Computed values

When trigonal Cd$_{2}$ZnS$_{2}$Se (P3m1) (at 1.5 GPa) is calculated with WC, the electron effective mass m* is 0.09 m_0.
When triclinic C$_{9}$H$_{11}$ClN$_{2}$O (P$\bar{1}$) (at 0.5 GPa) is calculated with HISS (remark: doubtful), the electron effective mass m* is 4.41 m_0.
When h-boron nitride (-1.2% uniaxial strain along [1-100]) is calculated with rev-vdW-DF2, the electron effective mass m* is 0.52 m_0.
When B8 magnesium telluride (+2% uniaxial strain along [11-20]) is calculated with MN12-L, the electron effective mass m* is 0.33 m_0.
We ran vdW-DF2 on H5AsCl2 (Imm2) and found that its electron effective mass m* is 0.44 m_0.
We ran GGA-PBEsol on monoclinic Cd$_{2}$Sn$_{3}$O$_{8}$ (C2/m) and found that its electron effective mass m* is 0.21 m_0.
When orthorhombic AlAsO$_{4}$ (aluminum orthoarsenate) (C222$_{1}$) is calculated with GGA-PBEsol, the electron effective mass m* is 0.55 m_0.
We ran optPBE-vdW on rhombohedral Pb$_{2}$ScBiO$_{6}$ (R$\bar{3}$) (+1.5% uniaxial strain along [0001], other dimensions held) and found that its electron effective mass m* is 0.56 m_0.